A sheet of PbZnSe2 (two layers, turned 180°, Se over Se) was studied in r²SCAN+rVV10 (remark: doubtful), where its E_vac − EF equals 2.61 eV.
Within r²SCAN+D3(BJ), a sheet of TaS2 (bilayer, parallel stacking, S above a hollow site) is found to have an E_vac − EF of 6.07 eV.
Within r²SCAN+D3(BJ), a sheet of NbSeTe (two layers, turned 180°, Se over Nb) (remark: doubtful) is found to have an E_vac − EF of 5.19 eV.
Within r²SCAN+D3(BJ), a sheet of InSb2Te4 (two layers, parallel, Te over Sb) is found to have an E_vac − EF of 4.60 eV.